Simulation summary

We ran GGA-PBEsol on the band of the symmetric Mo-Cl stretch of Cl bonded to Mo (one mode per cell) at the reacting site after the step O-H* + O-MoOCl3* → (O)2MoOCl2* + HCl (earlier: MoOCl4 binds at O-H and loses Cl as HCl) on amorphous SiO2 with 4.1 OH/nm² (1.5 nm² cell) (remark: not checked against measurements; one small patch, and a learned potential made the glass; another conformer than in r2SCAN+rVV10; the product may have lower forms; less sure, as it couples to atoms that were held; rough, from few k-points) and found that its sum of the two in-plane components of the infrared intensity per cell is 83 km/mol. We ran rev-vdW-DF2 on the band of the symmetric Ga-O stretch of OH bonded to Ga and W (mixed with the bend of OH bonded to Ga and W; one mode per cell) at the reacting site after the step O-WF5* + H2O → O-WF4(OH)* + HF (earlier: WF6 binds at O-H and loses F as HF) on amorphous InGaZnO4 with 6.9 OH per nm² (1.2 nm² cell) (remark: not checked against measurements; one small patch, and a learned potential made the glass; the product may have lower forms) and found that its IR intensity per cell with the field normal to the surface is 5.0 km/mol. When the band of the symmetric C-H stretch of CH3 bonded to Pt (one mode per cell) at the reacting site after the step Pt(MeCp)Me3 → Pt(MeCp)Me2* + Me* on bare Mo(110) (1.1 nm² cell) is calculated with GGA-PBEsol (remark: not checked against measurements; other bonds also changed, which the equation doesn't show; the product may have lower forms), the IR intensity per cell with the field normal to the surface is 18 km/mol. When the band of the bend of OH bonded to three Al (the higher in wavenumber of 2 such; one mode per cell) at the reacting site after the step O-SiMe3* + AlMe3 → O-AlMe2* + SiMe4 (earlier: SiMe3(NMe2) binds at O-H and loses NMe2 as HNMe2) on (0001)-oriented α-Al2O3 with a hydroxylated surface (15.3 bridging OH sites/nm²) (1.4 nm² cell) is calculated with GGA-PBEsol (remark: not checked against measurements; the product may have lower forms; rough, from few k-points), the sum of the two in-plane components of the infrared intensity per cell is 130 km/mol. When the band of the Si-H stretch of SiH bonded to Ge (one mode per cell) at the reacting site after the step SiH2Cl* → SiH* + HCl(g) (at two bonded surface atoms (Ge-SiH2Cl and Ge-H)) on Si(110) surface with all other sites capped by H (1.3 nm² cell) is calculated with r²SCAN+rVV10 (remark: not checked against measurements; the product may have lower forms), the IR intensity per cell with the field normal to the surface is 6.7 km/mol. We ran r²SCAN+rVV10 on the band of the symmetric C-H stretch of CH3 bonded to S (one mode per cell) at the reacting site after the step OH* + MeSO3H → O3SMe* + H2O on hydroxylated (-111) face of monoclinic-phase HfO2 with singly coordinated OH at 2.3 nm⁻² and bridging OH at 2.3 nm⁻² (1.3 nm² cell) (remark: not checked against measurements; the product may have lower forms) and found that its IR intensity per cell with the field normal to the surface is 0.0 km/mol. When the band of the C-H stretch of CH3 bonded to N (the higher in wavenumber of 2 such; one mode per cell) at the reacting site after the step SiMe3(NMe2) → SiMe3* + NMe2* on InP(110), clean surface (1.5 nm² cell) is calculated with GGA-PBEsol (remark: not checked against measurements; the product may have lower forms; rough, from few k-points), the sum of the two in-plane components of the infrared intensity per cell is 6.0 km/mol. When the band of the rock of CH3 bonded to N (the 2nd highest in wavenumber of 4 such; one mode per cell) at the reacting site after the step N-H* + Hf(NMe2)4 → N-Hf(NMe2)3* + HNMe2 on amorphous Si3N4 surface carrying 4.3 × 10¹⁴ NH2/cm² and 4.3 × 10¹⁴ NH/cm² (1.2 nm² cell) is calculated with r²SCAN+rVV10 (remark: not checked against measurements; one small patch, and a learned potential made the glass; the product may have lower forms), the IR intensity per cell with the field normal to the surface is 0.5 km/mol. When the band of the skeletal bend at CH bonded to two C and Ru (the lower in wavenumber of 2 such; 2 modes per cell) at the reacting site after the step RuCp2 → Ru(C5H5)* + C5H5* on clean Ta(110) (1.2 nm² cell) is calculated with r²SCAN+rVV10 (remark: not checked against measurements; the product may have lower forms), the IR intensity per cell with the field normal to the surface is 0.0 km/mol. When the band of the rock of CH3 bonded to N (mixed with the antisymmetric N-C stretch of CH3 bonded to N; the 3rd highest in wavenumber of 3 such; 6 modes per cell) at the reacting site after the step N-H* + Hf(NMe2)4 → N-Hf(NMe2)3* + HNMe2 on AlN(10-10), with one NH2 on each top Al and one H on each top N (0.9 nm² cell) is calculated with GGA-PBEsol (remark: not checked against measurements; the product may have lower forms), the IR intensity per cell with the field normal to the surface is 0.6 km/mol. We ran rev-vdW-DF2 on the band of the antisymmetric Mo-F stretch of F bonded to Mo (the higher in wavenumber of 2 such; one mode per cell) at the reacting site after the step MoF6 → MoF5* + F* on clean Ir(111) (1.0 nm² cell) (remark: not checked against measurements; the product may have lower forms) and found that its IR intensity per cell with the field normal to the surface is 10 km/mol. We ran rev-vdW-DF2 on the band of the rock of CH2 bonded to C and two Ru (one mode per cell) at the reacting site after the step ZnEt2 → ZnEt* + Et* on p(2×2)-O on Ru(0001) at a quarter monolayer in hcp hollows (1.0 nm² cell) (remark: not checked against measurements; the product may have lower forms) and found that its IR intensity per cell with the field normal to the surface is 1.1 km/mol.